Calculated properties

| Crystal | System | Functional | Minimum non-bonding separation of adsorbate H from surface Al [Å] | Maximum adsorption-induced Ta–N bond length change [Å] | Maximum adsorption-induced C–H bond length change [Å] |
|---|---|---|---|---|---|
| pentakis(dimethylamino)tantalum (PDMAT) adsorbed on the bare Al(111) surface | coverage 0.91 per nm², intact | r²SCAN+rVV10 | 2.78 | 0.011 | 0.011 |